GGA-PBEsol predicts that the Be3HgS2Se2 (11-20) surface in R3m (d_slab = 5.5 Å) has a nearest-neighbor distance averaged over all atoms of 2.156 Å, a geometric slab thickness excluding atomic radii of 4.821 Å and a shortest interatomic distance of 2.022 Å. HSE predicts that the Ga3PAs2 (010) surface in Imm2 (d_slab = 18.0 Å) has an ionization energy of 5.40 eV. r2SCAN+D3(BJ)-ATM predicts that Si2GeN4 in Imma has a low-frequency dielectric constant of 13.3. GGA-PBEsol gives the (101) surface of CuO in P42/mmc (15.1 Å film) a density of states within about 0.2 eV of the Fermi energy of 0.577 states/eV per atom. r²SCAN predicts that bismuth substituting for tellurium (next to 2 Hg and 2 Zn) in Hg2ZnTe3 in Imm2 (with 16.7% bismuth) has a lattice parameter a of 4.530 Å, a unit cell dimension b of 13.71 Å, a lattice parameter c of 6.437 Å, a mean dopant–neighbour distance over the 4 closest atoms of 2.767 Å and an atomic volume change ΔΩ/Ω0 of 0.912 %. DFT-LDA gives a two-dimensional (2D) nanosheet of cupric selenide (CuSe) in P4/nmm (3 layers thick) a density of states within about 0.2 eV of the Fermi energy of 0.720 states/eV per atom. vdW-DF-C09 predicts that Na4CuPdF8 in P-1 (remark: doubtful: the gap is so narrow that the bands may be crossed or inverted) has a calculated bandgap of 0.05 eV. GGA-PBEsol gives the WTiN2 (10-10) surface in P-3m1 (d_slab = 7.4 Å) (remark: doubtful: it includes the strain energy of another functional's geometry) a surface energy of 2.39 J/m².